Task: estimate the DFT (PBEsol) result for HfMn2Cu in P4/mmm.
Answer: average volume per atom 13.9 Å^3/atom

Q: What does r2SCAN meta-GGA give for Ag4NpO5 in I4/m?
A: The average volume per atom is 14.5 Å^3/atom.